Computed values

At the r2SCAN meta-GGA level, monoclinic NaAgGeS3 (space group P2_1) shows a formation enthalpy of -0.64 eV per atom.
According to DFT (PBE), tetragonal Cu2PbTiO4 (space group I-4m2) has a formation enthalpy of -1.26 eV per atom.
At the DFT (PBEsol) level, TiRh3 (space group Pm-3m) shows a formation enthalpy of -0.64 eV per atom.
According to PET-MAD-S 1.6 (machine-learned potential), rhombohedral In3AlSb3As (space group R3m) has a formation enthalpy of -0.27 eV per atom.